Si0.125Ge0.78125Sn0.09375/Ge on Ge(001) by HSE06 + SOC => conduction band offset Ec(Ge) − Ec(Si0.125Ge0.78125Sn0.09375) -0.012 eV, valence band offset Ev(Si0.125Ge0.78125Sn0.09375) − Ev(Ge) 0.081 eV, theoretical band gap Eg of Si0.125Ge0.78125Sn0.09375 0.646 eV, theoretical band gap Eg of Ge 0.716 eV
BaTiO3–NaNb0.25Ta0.75O3 heterointerface, strained to BaTiO3 (001) by a dielectric-dependent hybrid + SOC (remark: this method failed a lab check: barrier for electrons) => conduction band offset Ec(NaTa0.75Nb0.25O3) − Ec(BaTiO3) 0.164 eV